compound, symmetry, case, method, remark, result
K2TaBr4I2, #139, -, TM, -, DOS within ~0.4 eV of EF 0.682 states/eV per atom
Ti5Re3, Pmm2, -, HSEsol, -, DOS within ~0.4 eV of EF 0.763 states/eV per atom
hexagonal vanadium diboride, -, -, rSCAN, -, DOS within ~0.4 eV of EF 0.375 states/eV per atom
Cr-Ir compound Cr5Ir, #123, "Au atom occupying an Ir lattice site (AuIr), 1 in every 4 substituted", MS-PBEl, doubtful, DOS within ~0.4 eV of EF 0.576 states/eV per atom; spin polarization around the Fermi energy 58.93 %; net μ_spin per cell 13.45 μ_B; maximum atom-resolved spin moment 2.706 μ_B
Ti3WGe4Si4, #3, "Ta atom occupying a Ti lattice site (TaTi) (next to 6 Ge, 4 Si, 2 Ti and 2 W), 1 in every 6 substituted", LDA, -, DOS within ~0.4 eV of EF 0.403 states/eV per atom
Pt-Au compound PtAu15, #187, -, PBEsol, -, DOS within ~0.4 eV of EF 0.326 states/eV per atom
titanium niobium vanadium nitride Ti3Nb2VN6, #25, "W atom occupying a Nb lattice site (W_Nb) (site 1 of 2), 1 in every 8 substituted", PBEsol, -, DOS within ~0.4 eV of EF 0.489 states/eV per atom; spin polarization around the Fermi energy 1.76 %; net μ_spin per cell 0.286 μ_B
scandium zirconium cobalt silicide ScZrCoSi2, #12, "neutral Zr vacancy (VZr), 30 atoms per supercell", PBEsol, -, DOS within ~0.4 eV of EF 0.631 states/eV per atom
Y9Al3S2O, #164, -, LDA, -, DOS within ~0.4 eV of EF 0.626 states/eV per atom
titanium iridium boride Ti2Ir6B, #123, "neutral antisite Ir on the Ti sublattice (IrTi), 36 atoms per supercell", r2SCAN+SOC, -, DOS within ~0.4 eV of EF 0.562 states/eV per atom
TiNbAl4, Pm, -, WC, -, DOS within ~0.4 eV of EF 0.446 states/eV per atom
calcium copper oxide Ca2Cu3O5, #65, "Ag atom occupying a Ca lattice site (AgCa), 1 in every 8 substituted", r2SCAN+D3(BJ), -, DOS within ~0.4 eV of EF 0.263 states/eV per atom
Ni-Ga compound Ni3Ga7, #229, -, r2SCAN+rVV10, -, DOS within ~0.4 eV of EF 0.243 states/eV per atom
cobalt gold telluride Co2AuTe4, #141, "Se atom occupying a Te lattice site (SeTe), 1 in every 16 substituted", r2SCAN, -, DOS within ~0.4 eV of EF 0.346 states/eV per atom
Hf-Co-Al compound HfCo2Al5, #139, "Pt atom occupying a Co lattice site (PtCo), 1 in every 8 substituted", PBEsol, -, DOS within ~0.4 eV of EF 0.427 states/eV per atom
Sc4SbS2, #63, -, vdW-DF-cx, -, DOS within ~0.4 eV of EF 0.603 states/eV per atom
C40 tantalum digermanide, -, -, MS-B86bl, -, DOS within ~0.4 eV of EF 0.319 states/eV per atom
magnesium palladium antimonide Mg3Pd4Sb, #166, -, PBEsol, -, DOS within ~0.4 eV of EF 0.316 states/eV per atom
Pt-Cu-Bi compound PtCuBi2, #164, -, PBEsol, -, DOS within ~0.4 eV of EF 0.416 states/eV per atom
zirconium ruthenium telluride Zr6RuTe2, #157, -, PBEsol, -, DOS within ~0.4 eV of EF 0.806 states/eV per atom
calcium iridium aluminum silicide CaIrAl4Si2, #123, "In atom occupying a Si lattice site (InSi), 1 in every 8 substituted", r2SCAN, -, DOS within ~0.4 eV of EF 0.218 states/eV per atom
Pt4Cu3, R3, "neutral Pt vacancy (site 1 of 2), 28-atom cell", r2SCAN, -, DOS within ~0.4 eV of EF 0.781 states/eV per atom
Ti-Zn compound Ti3Zn, #221, -, SG4, -, DOS within ~0.4 eV of EF 1.180 states/eV per atom
Ti2Rh4Ni2B, I4/mmm, -, HISS, -, DOS within ~0.4 eV of EF 0.419 states/eV per atom
Zr-Co-In compound Zr3Co2In3, #157, "neutral Co vacancy (VCo), 24 atoms per supercell", HSE06, -, DOS within ~0.4 eV of EF 0.435 states/eV per atom
hafnium titanium nitride Hf2Ti2N, #65, -, r2SCAN-L, -, DOS within ~0.4 eV of EF 0.809 states/eV per atom
CaNi4Si6, I-42m, "Sb substituting for Si (8-fold site), 1 in 18", PBEsol, -, DOS within ~0.4 eV of EF 0.375 states/eV per atom
Ca-Cu-Zn-Ga compound Ca2Cu3ZnGa4, #115, "neutral antisite Zn on the Ga sublattice (ZnGa) (site 1 of 3), 30 atoms per supercell", PBEsol, -, DOS within ~0.4 eV of EF 0.413 states/eV per atom
Sn4SbP2, #166, "In atom occupying a Sn lattice site (InSn) (6-fold site), 1 in every 16 substituted", PBEsol, doubtful, DOS within ~0.4 eV of EF 0.392 states/eV per atom
Pd8AuIn2, C2/m, -, r2SCAN, -, DOS within ~0.4 eV of EF 0.567 states/eV per atom
Ti-Cu-Al compound Ti7CuAl6, #10, -, OFR2, -, DOS within ~0.4 eV of EF 0.901 states/eV per atom
V-Ir-Zn compound V2Ir3Zn, #123, -, SOGGA, -, DOS within ~0.4 eV of EF 0.843 states/eV per atom